First-principles data

crystal  space group  case  method  volume [Å³ per atom]
BaMgAg₂V₂O₈  No. 147  -  HSE06 hybrid DFT  13.7
CaMg₂Ga₂  No. 139  -  DFT-LDA  21.3
SrCuPtGa₂  No. 119  -  DFT (PBEsol)  19.1
CuIn₂AsSe₂  No. 119  -3% equibiaxial strain in (001)  r2SCAN meta-GGA  25.3
Ga₄Al₂N₄SbP  No. 8  -1.5% equibiaxial strain in (100)  DFT (PBEsol)  14.2
GaAl2As3  P31m  -  DFT (PBEsol)  22.8
ScPO₃  No. 160  -  MS1  14.6
AgCuIn  No. 107  -1.5% equibiaxial strain in (100)  HSE06 hybrid DFT  17.1